## CaMgYZn (#216), (110)-oriented surface, 7.8 Å thin film
HSE06 results
work function: 3.39 eV

## Y3MoO6 (R-3)
HSE06 results
computed widest gap near the Fermi level: 3.021 eV
computed gap between filled and empty levels: 3.021 eV
largest spin moment on one atom: 2.010 μB